Simulation summary

r2SCAN molecular dynamics run on initially bare cubic TaN(100), then modified (added O: 1.3 per nm²), recoil ejection of O from the surface, kick along the outward normal to the O atom, which has 1 O-Ta bond to the surface and is outermost, 0.77 nm² cell at 0 K, one trajectory after a recoil of 9.124 eV finished: force pulling the O atom back toward the surface at 5.49 fs = 7.57 eV/Å, force pulling the O atom back toward the surface at 12.89 fs = 3.78 eV/Å, force pulling the O atom back toward the surface at 23.46 fs = 1.74 eV/Å, force pulling the O atom back toward the surface at 35.08 fs = 0.84 eV/Å, force pulling the O atom back toward the surface at 51.68 fs = 0.56 eV/Å